Calculated properties

We ran HISS on Tl2CrFCl3 (Immm) and found that its calculated band gap is 2.17 eV. When a (110) slab of Ti3Al7 (C2/m) (film thickness 15.0 Å) is calculated with r2SCAN+rVV10, the work function is 4.08 eV. When Hf2Pt2Se3Te5 (P1) is calculated with HSE06 hybrid DFT, the density of states within about 0.4 eV of the Fermi level is 0.108 states/eV per atom. When a (010) slab of In3Al2P4As (Imm2) (film thickness 8.1 Å) is calculated with r2SCAN meta-GGA, the electron affinity is 4.02 eV. When a (110) surface slab of Ti3Sn (around 10 angstroms thick, outermost tin swapped out for silicon) is calculated with DFT (PBEsol), the mean distance to the nearest neighbour is 2.615 Å, the height between the outermost atoms is 7.814 Å and the distance from a replaced site to the nearest atom of the rest of the film is 2.700 Å. We ran HSE06 hybrid DFT on the (110) surface of FeNi5 (P4/mmm) (10.4 Å film) (remark: doubtful: the run may have ended in a false, metastable or unconverged electronic or spin state) and found that its work function is 4.30 eV. We ran DFT (PBEsol) on KNaPdS2 (Cmc2_1) and found that its mean electron effective mass is 0.70 electron masses. When Ti3MoCo2Ge3 (Amm2) is calculated with HSE06 hybrid DFT, the density of states within about 0.4 eV of the Fermi level is 0.373 states/eV per atom. When neutral antisite Sr on the Li sublattice in Li2SrSnSe4 (I-42m) (32-atom supercell, referenced to the pure elements) is calculated with rev-vdW-DF2 (remark: doubtful: it includes the strain energy of another functional's geometry), the formation energy is -0.22 eV. When a 2D slab of MnGeSe4 (P2/m) (number of layers: 2) is calculated with TASK, the density of states within about 0.2 eV of the Fermi level is 0.155 states/eV per atom, the spin polarisation near the Fermi level is 43.80 % and the largest spin moment on one atom is 3.599 μB. We ran DFT (PBEsol) on a (010) slab of BaZnIn (C2/m) (film thickness 5.0 Å) and found that its mean distance to the nearest neighbour is 2.852 Å, its distance between the film's outermost nuclei is 3.187 Å and its shortest distance between two atoms is 2.462 Å. We ran GAM on a (100) slab of ScGeTaO6 (P4_2nm) (film thickness 9.3 Å) and found that its calculated band gap is 2.73 eV. We ran HSE06+BSE on RbAlS2 (C2/c) and found that its median energy of the optical transitions is 7.178 eV. We ran SCAN on a neutral O vacancy in a sheet of SrO4Cl2 (28 atoms per supercell) (remark: doubtful) and found that its ionization potential is 5.26 eV. We ran DFT (PBEsol) on WIr2Co (Amm2) and found that its lattice constant a is 4.265 Å, its lattice constant b is 5.417 Å and its lattice constant c is 9.294 Å. We ran DFT (PBEsol) on Ir3NiSi2 (P-4m2) and found that its density of states within about 0.4 eV of the Fermi level is 0.625 states/eV per atom. We ran rVV10+SOC on a Te atom occupying a vanadium lattice site in 1T-vanadium(IV) sulfide (P-3m1) (doped with 25% tellurium) and found that its density of states within about 0.4 eV of the Fermi level is 0.433 states/eV per atom, its net spin moment of the cell is 3 μB, its largest spin moment on one atom is 1.094 μB and its largest orbital moment on one atom, in size is 0.015 μB. When Al2InGa3As2Sb4 (C2) is calculated with DFT (PBEsol), the volume is 22.0 Å³ per atom. We ran r2SCAN meta-GGA on a (0001) film of Mn3Co (about 8 Å thick, with Ir for the outermost Co) and found that its calculated band gap is 0.00 eV. When a Ru atom occupying a Fe lattice site in Hf2Fe3Pt (P6_3/mmc) (1 out of 18) is calculated with DFT (PBEsol) (remark: doubtful), the substitution energy is -0.03 eV. We ran PBEsol+DMFT on Na8Cu5O10 (Cm) and found that its largest lasting moment of a d shell in the paramagnet is 0.731 μB and its largest instantaneous moment of a d shell is 0.908 μB. When neutral antisite Mo on the W sublattice (next to 3 As and 4 P) in W2Mo2P5As3 (Cm) (36 atoms per supercell) is calculated with rev-vdW-DF2, the density of states within about 0.4 eV of the Fermi level is 0.221 states/eV per atom. When a neutral N vacancy (site 6 of 6) in Sc3GaAl2N6 (Pm) (24-atom supercell, referenced to the pure elements) is calculated with r2SCAN meta-GGA, the formation energy is 3.91 eV. We ran DFT-LDA on Ta4Pt4Al3In (P-43m) (remark: doubtful: it includes the strain energy of another functional's geometry) and found that its energy of mixing from TaPtAl and TaPtIn in the F-43m structure is 2.603 meV/atom.